DFT results

Formula  Symmetry  Functional  Remark  Lowest optical phonon at the zone centre (negative if imaginary) [cm⁻¹]
Ca4PbSeI2  P2/m  SevenNet-0 (machine-learned potential)  doubtful: it relaxed to a cell whose proportions differ from the given one's by over 8%  28.46
FePdSb  P4/nmm  PET-OMat-S (machine-learned potential)  -  64.29
Pd2NiSn  P4/mmm  DFT-PBEsol  -  114.9
Mg2AlTaO6  R3  MACE-MPA-0 (machine-learned potential)  -  190.8